According to optB88-vdW//r2SCAN+rVV10, HfCl4 adsorbed on a full inhibitor layer of pivalic acid (bound by tBuCOOH + OH* → C5H9O2* + H2O; 3.3 per nm²), less one molecule per cell, on amorphous HfO2 surface bearing 6.7 OH groups per nm² (supercell area of 1.19 nm²) (remark: not checked against measurements; includes a rearrangement of the surface; one patch of a glass that a learned potential made) has a molecular adsorption energy (negative if bound) of -1.95 eV. According to transition-state theory on rev-vdW-DF2//r2SCAN+rVV10, the reaction Ru(CO)3(C4H5)* + H2 → Ru(CO)2(C4H5)(H2)* + CO on wurtzite CoO(0001) with 5.7 bridging OH per nm² (a model of cobalt's native oxide), carrying the product of Ru(tmm)(CO)3 → C7H5O3Ru* + H* (by C-H scission, and then H2O leaves to the gas, taking the surface's OH with it) (1.40 nm² supercell, gas pressure 10 Pa) (remark: not checked against measurements; a lower path may exist; the precursor's own reaction is doubtful; this method nearly closes the oxide's gap) has a log10 of the net rate per site in s⁻¹, ignoring competing reactions (150 °C) of -13.3, a log10 of the net rate per site in s⁻¹, ignoring competing reactions (250 °C) of -10.2, a log10 of the net rate per site in s⁻¹, ignoring competing reactions (350 °C) of -8.0 and a log10 of the net rate per site in s⁻¹, ignoring competing reactions (450 °C) of -6.5. According to transition-state theory on HSE06-D3(BJ)//r2SCAN+rVV10, H2 adsorbed on a full inhibitor layer of butyltrihydroxysilane (bound by Si(nBu)(OH)3 + H* → SiC4H11O2* + H2O; 2.8 per nm²) on amorphous SiO2 surface bearing 4.1 OH groups per nm² (1.45 nm² supercell, gas pressure 10 Pa) (remark: r2SCAN+rVV10 missed its lab check on layers' densities and losses; one patch of a glass that a learned potential made; the slab has a lower form) has a log10 of the equilibrium fractional coverage by the intact molecule, ignoring reactions (250 °C) of -7.3. According to transition-state theory on rev-vdW-DF2//r2SCAN+rVV10, bis(N,N'-diisopropylacetamidinato)manganese adsorbed on Cu (111), bare (1.48 nm² supercell, gas pressure 10 Pa) (remark: this method missed its lab check on desorption; crowded by its periodic images; the adsorbed molecule has a nearly broken bond) has a log10 of the equilibrium fractional coverage by the intact molecule, ignoring reactions (250 °C) of -1.1. According to r2SCAN+rVV10, H2 adsorbed on a full inhibitor layer of benzaldehyde (bound by benzaldehyde → C7H5O* + ½ H2; 2.5 per nm²) on Ru (0001), bare (supercell area of 1.57 nm²) (remark: includes a rearrangement of the surface) has a shortest distance from the molecule's H to the surface's Ru of 1.75 Å, an elongation of the molecule's most stretched H-H bond on adsorption of 15 % and a net Bader charge of the adsorbed molecule of 0.00 e. According to r2SCAN+rVV10, the reaction MoO2Cl2 → MoOCl* + O* + Cl* (in which further bonds part too) on bare WC(0001) with W termination (supercell area of 0.88 nm²) (remark: a structure isn't fully relaxed; other bonds change too) has a Bader charge of the reacting Mo atom at the transition state of 0.87 e and a Bader charge of the reacting O atom at the transition state of -0.97 e. According to transition-state theory on rev-vdW-DF2//r2SCAN+rVV10, the reaction [O]* + Mo(cht)(CO)3 → [O]Mo(cht)(CO)2* + CO (Mo(cht)(CO)3 = tricarbonyl(cycloheptatriene)molybdenum) at a full inhibitor layer of acetic acid (bound by AcOH → C2H3O* + O* + ½ H2; 3.9 per nm²) on Mo (110), bare (1.54 nm² supercell, gas pressure 10 Pa) (remark: not checked against measurements; a spectator ligand has slipped on or left its metal; from a constrained structure, not a true saddle; with estimated vibrations) has a log10 of the net rate per site in s⁻¹, ignoring competing reactions (150 °C) of -12.9, a log10 of the net rate per site in s⁻¹, ignoring competing reactions (250 °C) of -10.5 and a log10 of the net rate per site in s⁻¹, ignoring competing reactions (350 °C) of -9.3. At the rev-vdW-DF2//r2SCAN+rVV10 level, an inhibitor layer of butanethiol (bound by BuSH → C4H9S* + ½ H2) on Rh (111), bare (supercell area of 0.99 nm²) (remark: r2SCAN+rVV10 missed its lab check on layers' densities and losses; its electronic state is in doubt) shows a saturation coverage (until sites run out or further molecules gain over 2.0 eV less than the first) of 7.0 molecules per nm². According to transition-state theory on HSE06-D3(BJ)//r2SCAN+rVV10, the reaction N-H* + MoOCl4 → N-MoOCl3* + HCl on NH2/H-terminated Si(100)-(2×1) (one of each per dimer, all NH2 on the same side of the dimer row) (1.18 nm² supercell, gas pressure 10 Pa) (remark: r2SCAN+rVV10 missed its lab check on sticking probabilities; an electron probably moves on adsorption; the adsorbed by-product has given its proton to another atom; the path was followed in a higher electronic state) has a log10 of the net rate per site in s⁻¹, ignoring competing reactions (150 °C) of 1.8, a log10 of the net rate per site in s⁻¹, ignoring competing reactions (250 °C) of 3.6, a log10 of the net rate per site in s⁻¹, ignoring competing reactions (350 °C) of 4.0 and a log10 of the net rate per site in s⁻¹, ignoring competing reactions (450 °C) of 3.7. At the HSE06-D3(BJ)//r2SCAN+rVV10 level, the reaction Si-H* + HfCp(NMe2)3 → Si-NMe2* + HfH(C5H5)(NMe2)2 (HfCp(NMe2)3 = (cyclopentadienyl)tris(dimethylamido)hafnium) on (0001)-oriented 4H-SiC whose topmost Si atoms each carry one chemisorbed H (supercell area of 0.98 nm²) (remark: r2SCAN+rVV10 missed its lab check on barriers; on the hexagonally stacked one of this polytype's two terraces) shows an activation barrier (from the adsorbed state) of 2.62 eV and a transition-state energy (relative to the separated reactants) of 1.82 eV. According to r2SCAN+rVV10, (1,3-cyclohexadiene)(p-cymene)ruthenium adsorbed on a full inhibitor layer of acetylacetone (enol) (bound by Hacac → C5H7O2* + ½ H2; 3.4 per nm²), less one molecule per cell, on bare TiN(100) slab (supercell area of 1.78 nm²) (remark: not checked against measurements; its electronic state is in doubt) has a molecular adsorption energy (negative if bound) of -0.64 eV. According to transition-state theory on rev-vdW-DF2//r2SCAN+rVV10, the reaction W(CO)6 → W(CO)5* + CO* at a full inhibitor layer of butanethiol (bound by BuSH → C4H9S* + ½ H2; 6.1 per nm²), less one molecule per cell, on W (110), bare (1.48 nm² supercell, gas pressure 10 Pa) (remark: not checked against measurements; a structure isn't fully relaxed; an upper limit; from a constrained structure, not a true saddle; the reference layer relaxed to a lower form; the top may be a constrained point on the way into the layer; the true top may be higher; with estimated vibrations) has a log10 of the rate constant of the reaction from the adsorbed state in s⁻¹ (250 °C) of -15.4. At the HSE06-D3(BJ)//r2SCAN+rVV10 level, the reaction F* + Hf(NEtMe)4 → NEtMe* + HfF(NEtMe)3 (Hf(NEtMe)4 = tetrakis(ethylmethylamido)hafnium) on non-crystalline Al2O3 with an areal fluorine density of 7.2 atoms nm⁻² (supercell area of 2.22 nm²) (remark: r2SCAN+rVV10 missed its lab check on barriers; a lower path may exist; includes a rearrangement of the surface; one patch of a glass that a learned potential made; the saddle may be that of another motion; the slab has a lower form) shows an activation barrier (from the adsorbed state) of 2.59 eV. At the RPBE//r2SCAN+rVV10 level, the reaction CCTBA → Co2(CO)5(C6H10)* + CO* (CCTBA = dicobalt hexacarbonyl tert-butylacetylene) on Co (0001), bare (supercell area of 1.47 nm²) (remark: r2SCAN+rVV10 missed its lab check on barriers; from a constrained structure, not a true saddle) shows an activation barrier (from the adsorbed state) of 0.33 eV and a transition-state energy (relative to the separated reactants) of -0.31 eV. According to transition-state theory on r2SCAN+rVV10, the reaction N-H* + Ir(MeCp)(chd) → N-Ir(MeCp)(chd·H)* (Ir(MeCp)(chd) = (1,3-cyclohexadiene)(methylcyclopentadienyl)iridium) on amorphous Si3N4 with 4.3 NH2 and 4.3 NH per nm² (1.16 nm² cell, gas at 10 Pa) (remark: this method missed its lab check on sticking probabilities; its edge-sharing tetrahedra may be unusually reactive; one patch of a glass that a learned potential made; the product can fall back, so it assumes a further step that takes 1 s; the saddle may be that of another motion; the slab has a lower form; with estimated vibrations) has a log10 of the net rate per site in s⁻¹, ignoring competing reactions (150 °C) of -16.7, a log10 of the net rate per site in s⁻¹, ignoring competing reactions (250 °C) of -15.9, a log10 of the net rate per site in s⁻¹, ignoring competing reactions (350 °C) of -15.8 and a log10 of the net rate per site in s⁻¹, ignoring competing reactions (450 °C) of -15.7. According to transition-state theory on rev-vdW-DF2//r2SCAN+rVV10, the reaction C2H5O* + H2O → EtOH + OH* at a full inhibitor layer of ethanol (bound by EtOH → C2H5O* + H*; 5.1 per nm²) on bare (001) face of TiSi2 in the C54 structure (Strukturbericht notation) (1.57 nm² supercell, gas pressure 10 Pa) (remark: r2SCAN+rVV10 missed its lab check on layers' densities and losses; a barrierless path may exist; the reference surface relaxed to a lower form; the saddle may be that of another motion; the slab has a lower form; the surface rearranged as it relaxed) has a Arrhenius activation energy of the reaction from the adsorbed state (250 °C) of 0.16 eV, a log10 of the rate constant of the reaction from the adsorbed state in s⁻¹ (250 °C) of 10.5 and a log10 of the reaction probability per collision (250 °C) of -4.5. At the optB88-vdW//r2SCAN+rVV10 level, the reaction HfCp(NMe2)3 → C11H22HfN3* + H* (by C-H scission, on the surface's metal atoms; HfCp(NMe2)3 = (cyclopentadienyl)tris(dimethylamido)hafnium) on clean distorted cubic-phase TaN(100) (supercell area of 1.54 nm²) (remark: r2SCAN+rVV10 missed its lab check on barriers; a structure isn't fully relaxed; includes a rearrangement of the surface; its electronic state is in doubt; the ideal slab's distortion is peculiar to this cell) shows an activation barrier (from the adsorbed state) of 1.10 eV. According to r2SCAN+rVV10, the reaction HfCp(NMe2)3 → Hf(NMe2)3* + C5H5* (with further changes of bonds; HfCp(NMe2)3 = (cyclopentadienyl)tris(dimethylamido)hafnium) on adsorbate-free (010) face of NiSi (Miller indices referred to the Pnma cell with b shortest) (supercell area of 1.13 nm²) (remark: not checked against measurements; other bonds change too; the slab has a lower form) has a reaction energy (from the separated reactants to the adsorbed products) of -2.38 eV.